Simulation summary

[DFT-r2SCAN] Ru2FeSi (Fm-3m): crystal density = 9.38 g/cm3, energy relative to competing phases = -75 meV per atom, cohesive energy per atom = 5.94 eV per atom, density of states at the Fermi level = 0.51 per eV per atom
[r2SCAN+rVV10] monoclinic AlPd6Y2 (C2/m, #12): crystal density = 8.85 g/cm3, energy relative to competing phases = 62 meV per atom, cohesive energy per atom = 5.22 eV per atom, density of states at the Fermi level = 0.31 per eV per atom